Calculated properties

compound	space group	expt.	functional	result
B4Y	P4/mbm, No. 127	density 4.36 g/cm³ (tetragonal, theoretical (X-ray) density)	r²SCAN	density 4.33 g/cc; energy above the convex hull of competing phases -115 meV atom⁻¹; cohesion energy 6.44 eV/atom; DOS at the Fermi level 0.10 per eV per atom
Ba3Zn4	Immm, No. 71	-	r²SCAN	density 4.84 g/cc; energy above the convex hull of competing phases 32 meV atom⁻¹; cohesion energy 1.89 eV/atom; DOS at the Fermi level 0.76 per eV per atom
Sr2PdO3	C2/c	Sr2PdO3 (Immm): density 6.06 g/cm³ (X-ray density, X-ray powder diffraction)	r²SCAN	density 6.03 g/cc; energy above the convex hull of competing phases -41 meV atom⁻¹; cohesion energy 4.99 eV/atom
DySnSbO6	P312	-	HSE	density 7.06 g/cc; energy above the convex hull of competing phases 15 meV atom⁻¹
Sn2Se3	P-3m1	-	rev-vdW-DF2	density 5.98 g/cc; energy above the convex hull of competing phases 0 meV atom⁻¹; DOS at the Fermi level 0.40 per eV per atom
Ca5Rh2	C2/c, No. 15	-	r²SCAN	density 3.43 g/cc; energy above the convex hull of competing phases -17 meV atom⁻¹; cohesion energy 3.38 eV/atom; DOS at the Fermi level 0.49 per eV per atom
Co2FeNi8	C2/m, No. 12	-	r²SCAN	density 9.10 g/cc; energy above the convex hull of competing phases 19 meV atom⁻¹; cohesion energy 4.71 eV/atom; DOS at the Fermi level 0.79 per eV per atom
GeIn4Sb2Te	I-42m, No. 121	-	r²SCAN+rVV10	density 5.59 g/cc; energy above the convex hull of competing phases 6 meV atom⁻¹; cohesion energy 3.03 eV/atom
Cu2BeSiTe4	I-42m	-	r²SCAN	density 5.58 g/cc; energy above the convex hull of competing phases 34 meV atom⁻¹; cohesion energy 3.35 eV/atom
NbCuAl	Amm2	-	r²SCAN	density 7.00 g/cc; energy above the convex hull of competing phases 50 meV atom⁻¹; cohesion energy 4.95 eV/atom
Ga4Sr3	Immm, No. 71	-	r²SCAN	density 4.46 g/cc; energy above the convex hull of competing phases 13 meV atom⁻¹; cohesion energy 2.92 eV/atom; DOS at the Fermi level 0.59 per eV per atom
CCo2W4	Fd-3m, No. 227	-	r²SCAN	density 16.13 g/cc; energy above the convex hull of competing phases 50 meV atom⁻¹; cohesion energy 6.99 eV/atom; DOS at the Fermi level 0.42 per eV per atom
Hf2Zr2C3	C2/c	-	r²SCAN	density 9.33 g/cc; energy above the convex hull of competing phases 1 meV atom⁻¹; cohesion energy 7.67 eV/atom; DOS at the Fermi level 0.26 per eV per atom
HfLi2P2	P-3m1, No. 164	-	r²SCAN+rVV10	density 5.08 g/cc; energy above the convex hull of competing phases -33 meV atom⁻¹; cohesion energy 4.46 eV/atom
K2O9Si3Zr	P6_3/m, No. 176	density 3.1 g/cm³ (wadeite)	r²SCAN	density 3.10 g/cc; energy above the convex hull of competing phases -9 meV atom⁻¹; cohesion energy 6.19 eV/atom
Li5Ni3N3	P-62m	-	r²SCAN	density 3.36 g/cc; energy above the convex hull of competing phases -36 meV atom⁻¹; cohesion energy 3.70 eV/atom; DOS at the Fermi level 0.30 per eV per atom
orthorhombic CrO3Tm	-	-	r²SCAN+U	density 8.40 g/cc; energy above the convex hull of competing phases -42 meV atom⁻¹
BaZr2O5	C2/m	-	r²SCAN	density 5.44 g/cc; energy above the convex hull of competing phases 88 meV atom⁻¹; cohesion energy 7.02 eV/atom
Au3Ga4K	P4/mmm, No. 123	-	r²SCAN+rVV10	density 9.07 g/cc; energy above the convex hull of competing phases 49 meV atom⁻¹; cohesion energy 3.31 eV/atom; DOS at the Fermi level 0.35 per eV per atom
AlS	R3m, No. 160	-	r²SCAN	density 2.16 g/cc; energy above the convex hull of competing phases 18 meV atom⁻¹; cohesion energy 4.29 eV/atom
O2SrZn	Pnma, No. 62	-	r²SCAN	density 5.58 g/cc; energy above the convex hull of competing phases -13 meV atom⁻¹; cohesion energy 4.54 eV/atom
CdGe2O5	P-1	-	r²SCAN	density 6.21 g/cc; energy above the convex hull of competing phases 12 meV atom⁻¹; cohesion energy 4.55 eV/atom
Sc6Zr2O	P-3m1	-	r²SCAN	density 4.03 g/cc; energy above the convex hull of competing phases 35 meV atom⁻¹; cohesion energy 4.95 eV/atom; DOS at the Fermi level 0.83 per eV per atom
Bi2ClO4Tm	P4/mmm, No. 123	-	optB86b-vdW	density 8.69 g/cc; energy above the convex hull of competing phases -59 meV atom⁻¹